a short-circuited metal-insulator-metal stack of Ir(110), tetragonal P42/nmc HfO2(100) and Ir(110) (8 cation planes thick, clamped to the polar phase's lattice, pseudocubic indices, fourfold axis in the plane along the polar phase's long axis, fcc Ir strained to fit the film, abrupt single-domain model) was studied in r2SCAN+rVV10 (remark: the same calculation in HSE06 missed its lab check), where its electron barrier height averaged over both interfaces equals 2.21 eV and its mean Schottky barrier for holes at the two interfaces equals 2.91 eV. Within collision-limit rate theory on ωB97M-V//ωB97X-D3(BJ), the exchange reaction Ti(CH3)Cl3(g) + AlI3(g) → Ti(CH3)Cl2I(g) + AlClI2(g) (remark: not checked against measurements; no saddle was found, and the real rate may be far lower) is found to have an upper-bound log₁₀[k∞(100 °C)/(cm³ molec⁻¹ s⁻¹)] of -9.9, an upper-bound log₁₀[k∞(200 °C)/(cm³ molec⁻¹ s⁻¹)] of -9.8, an upper-bound log₁₀[k∞(300 °C)/(cm³ molec⁻¹ s⁻¹)] of -9.7 and an upper-bound log₁₀[k∞(400 °C)/(cm³ molec⁻¹ s⁻¹)] of -9.7. Within ωB97M-V/C-PCM//B3LYP-D4, the cleavage of the Si–Si bond in the Si cluster model SiH(SiH3)2-SiH3 by aqueous HF2⁻ (no further explicit waters, etchant at 1 mol/L, direct path with no adduct) (remark: this method missed its lab check; the change with temperature is unreliable; B3LYP-D4 and ωB97M-V disagree, so the saddle may be misplaced; a lower path may exist; with so few waters the barrier may be far off) is found to have a log10 of the pseudo-first-order Eyring rate constant per bond in s⁻¹ at 80 °C and 1 mol/L etchant of -0.5. Within r²SCAN, an O atom (bonded to 1 In, 1 Ga and 2 Zn at 1.94 to 2.27 Å) in amorphous In-Ga-Zn oxide (In:Ga:Zn = 1:3:6) (defect-free, quenched sample 5) (remark: such values missed their lab check; a learned potential made the glass) is found to have a ¹⁷O quadrupolar coupling constant C_Q of -2.56 MHz and a quadrupolar asymmetry parameter ηQ of 0.72. The complex formed by an Y dopant on a Zr site and a Nb dopant on a Zr site in monoclinic zirconia (charge -1, spin 1/2, about C1 symmetry, nucleus: Zr with 7 O at 2.05 to 2.28 Å, 3.42 Å from the atom with the most spin) was studied in PBEsol on HSE06 geometries, where its net unpaired spin inside the atomic Voronoi polyhedron equals 0.014 electrons. Within r2SCAN+rVV10, a shorted capacitor of wurtzite GaN (0001) between V-ended VN(111) electrodes (8 cation planes thick, rock-salt VN strained to fit the film, single domain, at the interface that the polarization points away from) (remark: not checked against measurements; an interface reacted) is found to have an areal density of contacts between nitrogen in the film and vanadium in the electrode of 34.2 per nm², a length of the shortest contact between nitrogen in the film and vanadium in the electrode of 1.94 Å, a ⟨d⟩ of N(film)–V(electrode) contacts of 2.08 Å, an areal density of contacts between gallium in the film and vanadium in the electrode of 27.7 per nm², a length of the shortest contact between gallium in the film and vanadium in the electrode of 2.44 Å and a ⟨d⟩ of Ga(film)–V(electrode) contacts of 2.77 Å. Ge at the Mo/TiN coincidence phase boundary, (110) plane of Mo against the N-terminated (111) plane of TiN (substituting for Mo 2.9 Å from the interface plane, one solute atom per 0.98 nm², matched at 14:13 surface cells, rotated by 0.8°, TiN strained by 0.2% and -2.7%) was studied in r²SCAN (remark: not checked against measurements; an idealized interface, with no sites tried inside the TiN), where its E_seg vs. substitutional solute in bulk Mo (E_seg < 0: segregation favored) equals -0.13 eV. A loss peak (mostly the O-H stretch of weakly hydrogen-bonded OH bonded to two Zn; the higher in wavenumber of 2 such) in the infrared difference spectrum (after less before, reacting groups only, field normal to the surface, 20 cm-1 line width) of the step O-MoO2Cl* + H2O → O-MoO2(OH)* + HCl (earlier: MoO2Cl2 binds at O-H and loses Cl as HCl) on amorphous InGaZnO4 surface carrying 6.9 × 10¹⁴ OH/cm² (1.2 nm² cell) was studied in r2SCAN+rVV10 (remark: such values missed their lab check in r2SCAN+rVV10; one small patch, and a learned potential made the glass; the product may have lower forms), where its harmonic vibrational wavenumber ν̃ equals 3724 1/cm. Within HSE, interstitial H near the interface of SiO2 on Si0.75Ge0.25(001) strained to Si (1.0 Å into the amorphous SiO2 from interface 2, bonded to 1 O at charge +1, bonded to 1 Si at charge -1) (remark: one site in one model; a metastable level; its rebonding leaves an atom further out short of a bond; this method missed its lab check; includes rebonding) is found to have an optical (vertical) defect level for charge 0 → -1, referenced to the valence band edge of Si0.75Ge0.25 of 0.93 eV, a Franck-Condon shift in the final state of the 0 → -1 charge transition of 0.28 eV, an optical (vertical) defect level for charge -1 → 0, referenced to the valence band edge of Si0.75Ge0.25 of 0.34 eV, a Franck-Condon shift in the final state of the -1 → 0 charge transition of 0.31 eV and a total mass-weighted displacement, 0/-1 of 8.3 amu^½ Å. Within r2SCAN on HSE06 geometries, Y on La's site next to Y on La's site in hexagonal La2O3 (space group P-3m1) (charge +1, spin 1/2, about Cs symmetry, nucleus: O with 1 O at 2.36 Å, 2 Y at 2.56 Å and 4 La at 2.64 to 3.08 Å, with the most spin) is found to have a ¹⁷O quadrupole coupling constant of -9.73 MHz and a net unpaired spin inside the atomic Voronoi polyhedron of 0.574 electrons. Within r²SCAN, O interstitial near the amorphous Al2O3/amorphous In3GaZn2O8 interface (3.6 Å into the amorphous Al2O3 from interface 1, bonded to 1 Al + 1 In + 1 O at charge +1, bonded to 3 Al at charge -2) (remark: one site in one model; shallow levels aren't counted) is found to have a stable charge state q at EF = EV (amorphous In3GaZn2O8) of 0.00 e and a stable defect charge for the Fermi level at the bottom of the conduction band of amorphous In3GaZn2O8 of -2 e. Within harmonic transition-state theory on RPBE//rev-vdW-DF2, the reaction SiF3N(CH3)2* → N(CH3)2* + SiF3* on Ni/Si-terminated NiSi(010) (axes b < a < c) (remark: the reactant is unbound in this method, so this means little) is found to have a log10 kf(200 °C) in s⁻¹ of 8.6, a log10 kf(300 °C) in s⁻¹ of 9.2 and a log10 kf(400 °C) in s⁻¹ of 9.6. gaseous SnCl3 (name: tin trichloride) was studied in binary-encounter-Bethe (BEB) theory on G0W0 levels//ωB97X-D3(BJ) (remark: not checked against measurements), where its total electron impact ionisation cross-section at 70 eV equals 14.0 Å², its total electron impact ionisation cross-section at 100 eV equals 13.2 Å², its total electron impact ionisation cross-section at 200 eV equals 9.93 Å², its total electron impact ionisation cross-section at 500 eV equals 5.59 Å² and its total electron impact ionisation cross-section at 1000 eV equals 3.32 Å². vacancy-compensated Nd-doped Pca2₁ ZrO2, Nd on 6.25% of cation sites and vacancies on 1.56% of O sites ((001) film at +2% biaxial strain, one quasi-random Zr30Nd2O63 cell, uniform polarization reversal through the tetragonal structure) was studied in GGA-PBEsol (remark: not checked against measurements; the tetragonal structure is distorted), where its end-point energy difference of the switching path (final minus initial) at fixed dopant arrangement equals 23.1 meV per formula unit and its c-axis spontaneous polarization, half the polarization change on switching equals 40.6 μC cm⁻². Within harmonic transition-state theory on RPBE//rev-vdW-DF2, the reaction Ru(acac)2(CO)2* → Ru(acac)2(CO)* + CO* on Ru(0001) precovered with 4.4 C2H5 per nm² (1.59 nm² cell, acac: acetylacetonate) (remark: the layer rearranges into a higher form than its reference, and a lower one may exist; the search may have missed a lower arrangement of the layer; may be too fast, as any rise to the separated fragments isn't counted; the reactant is unbound in this method, so this means little) is found to have a log10 kf(200 °C) in s⁻¹ of 6.9, a log10 kf(300 °C) in s⁻¹ of 7.9 and a log10 kf(400 °C) in s⁻¹ of 8.7. Within r²SCAN, an In atom (bonded to 5 O at 2.05 to 2.41 Å) in amorphous In-Ga-Zn oxide (In:Ga:Zn = 3:1:1) (defect-free, quenched sample 8) (remark: such values missed their lab check, which had only other elements; a learned potential made the glass) is found to have a ¹¹⁵In quadrupole coupling C_Q (eQV_zz/h) of 128 MHz and a quadrupolar asymmetry parameter ηQ of 0.25. Within r²SCAN, the recoil ejection of ZnF from the surface of initially bare wurtzite ZnO(10-10), then modified (O replaced by 2 F: 4.5 per nm²) (kick along the outward normal to the group ZnF as a whole with ligands that it shared with its neighbours, which has 1 Zn-O, 4 Zn-F and 1 F-Zn bonds to the surface and whose Zn lies 0.88 Å below the highest atom, 1.34 nm² cell at 0 K) is found to have a mean Bader charge on the bonded F neighbors before the kick of -0.76 e, a mean Bader charge on the bonded O neighbors before the kick of -1.26 e and a mean Bader charge on the bonded Zn neighbors before the kick of 1.31 e. Within r2SCAN + transition-state theory, amorphous indium tin zinc oxide (In:Sn:Zn = 4:1:1 in atomic ratio) with interstitial hydrogen (150-atom sample no. 1) (remark: a learned potential made the glass; not checked against measurements) is found to have a DH/DD at 100 °C of 3.0, a DH/DD at 200 °C of 2.1, a DH/DD at 300 °C of 1.7 and a DH/DD at 400 °C of 1.5. Within r2SCAN + one-dimensional multiphonon theory with HSE06 coupling, the complex formed by interstitial C and a Mg dopant on a Si site in 4H-silicon carbide (on the quasi-cubic site of Si, net spin 1 μB at charge -1 and 0 μB at charge -2) (remark: such values missed their lab check badly, and real capture can be far faster) is found to have a direct NMP electron capture cross section, 300 K, charge state -1 of 7.1e-17 cm². Within HSE, P on Si's site with added H near the interface of SiO2 on the polar faces of 4H-SiC (3.2 Å into the 4H-SiC from interface 1, the Si face, (0001), of 4H-SiC against SiO2) (remark: one site in one model; a metastable level; the passivant doesn't stay bonded at the defect; this method missed its lab check) is found to have a +2/+1 trap level above the valence band edge of 4H-SiC of 1.35 eV. Within DD-RSH-CAM, an In dopant on an Al site in Al8SbAs7 (space group No. 216) (an ordered alloy, on the 16e site with 4 As neighbours at a mean 2.48 Å) is found to have a shortest In–As separation, defect charge 0 of 2.62 Å and an off-center distance of the In dopant, charge state 0 of 0.02 Å. the reaction Rh(MeCp)(chd)* → Rh(chd)* + (MeCp)* on Rh(111) precovered with 7.6 O per nm² (1.57 nm² cell, chd: 1,3-cyclohexadiene) was studied in rev-vdW-DF2 (remark: this method missed its lab check on clean surfaces' barriers; the layer has a lower arrangement that the search missed; the search may have missed a lower arrangement of the layer; any barrier to entering the layer is left out), where its ETS relative to the gas-phase reactant equals -0.05 eV. Within PBE0-D3(BJ)//ωB97X-D3(BJ), gaseous Mo(N(CH3)2)3(NH2NH) is found to have a triplet energy relative to the singlet state of 21.6 kJ mol⁻¹. Within r2SCAN+rVV10, CO adsorbed on GaAs(100)-(2×2), ending in As dimers with one H each (coverage 0.78 per nm², intact) is found to have a d_min(C_ads···Ga_surf), nonbonded of 3.54 Å and a largest C-O bond length change, adsorbed minus free molecule of 0.001 Å.